BaAu₂SnS₄ (space group I222) by PBEsol (remark: without LO-TO splitting) => highest-frequency Γ mode without LO–TO splitting 333 cm-1
BeCd3S2Te2 (space group R3m), (11-20) surface, 4.2 Å film by HSE06 => mean nearest-neighbour distance 2.374 Å, slab thickness between the outermost nuclei 3.212 Å, smallest interatomic separation 1.995 Å
K2IrCl2Br4 (space group C2/m), (001) surface, 17.5 Å film by PBEsol => surface energy σ 0.09 J/m2
LaPb (space group I4₁/amd) by r²SCAN+SOC => D(E) averaged from about 0.2 eV below to about 0.2 eV above EF 0.629 states/eV per atom, mean magnitude of the group velocity on the Fermi surface 4.398 10⁵ m/s
Mg₃Ru₃Ga₂B (space group P31m), In incorporated on the Ga sublattice (In_Ga), 1 in 6 by BEEF-vdW (remark: doubtful: it includes the strain energy of another functional's geometry) => substitution energy 1.08 eV
La₃Rh₂In₃(101̄0) slab (space group P6̄2m), 19.8 Å film by r²SCAN+SOC => D(E) averaged from about 0.2 eV below to about 0.2 eV above EF 0.635 states/eV per atom
SrCa₂PdAl₃Ge₂ (space group Amm2) by MACE-MPA-0 (machine-learned potential) => transverse acoustic velocity vT in polycrystalline form 2.839 km/s, Debye characteristic temperature from elastic data 335.9 K
NaFeAlH₆ (space group P312), neutral interstitial O atom (Oᵢ), 72-atom cell by r2SCAN => greatest distance moved by any host atom 0.714 Å
Mg2Y3Au3Zn (space group Cm), neutral Y-on-Mg antisite, 27-atom cell, from the pure elements by SevenNet-l3i5 (machine-learned potential) => formation enthalpy 0.36 eV
Tl2GeSe3 (space group P-1), V substituting for Ge, 1 in 6 by vdW-DF-C09 => net spin magnetisation per cell 1 μ_B, highest spin moment of any atom 0.968 μ_B
elpasolite K₂NaCrF₆(110) slab, 5.8 Å film by HSE06 => conduction band minimum below the vacuum level 1.64 eV
Mg₅Rh₆Cu(001) slab (space group Immm), 13.0 Å film by PBEsol => D(E) averaged from about 0.2 eV below to about 0.2 eV above EF 1.140 states/eV per atom